LDA gives Cu<sub>4</sub>Ag<sub>4</sub>Al in Cm, monoclinic a density of states within about 0.4 eV of the Fermi level of 0.305 states/eV per atom.

LDA gives a (100) slab of Ba<sub>4</sub>PBiO in I4mm, tetragonal (7.7 Å film) (remark: doubtful: it includes the strain energy of another functional's geometry) a surface energy of 0.78 J/m2.

r²SCAN predicts that a (100) slab of CsRh<sub>2</sub>As<sub>2</sub> in I4/mmm, tetragonal (8.0 Å film) has a mean distance to the nearest neighbour of 2.669 Å, a distance between the film's outermost nuclei of 6.562 Å and a shortest distance between two atoms of 2.329 Å.

LDA predicts that a (10-10) slab of IrNi<sub>5</sub> in P-62m, hexagonal (15.0 Å film) has a theoretical band gap of 0.00 eV.

PBEsol gives Mg5VO6 in C2/m a lowest optical phonon at the zone centre (negative if imaginary) of 263.8 cm⁻¹.

PET-OMAD-S (machine-learned potential) gives RhPt2Zn4 in I4/mmm (remark: doubtful: it relaxed to a cell whose proportions differ from the given one's by over 8%) a bulk modulus of 155 GPa.

HSE06 gives a (11-20) slab of MgPb<sub>3</sub>S<sub>2</sub>Se<sub>2</sub> in R3m, rhombohedral (8.2 Å film) a theoretical band gap of 2.17 eV.

PET-MAD-S 1.6 (machine-learned potential) gives neutral interstitial hydrogen (H<sub>i</sub>) in HgO in C2/c, monoclinic (36-atom cell, Hg-rich) (remark: doubtful: it includes the strain energy of another functional's geometry) a defect formation energy of -0.34 eV.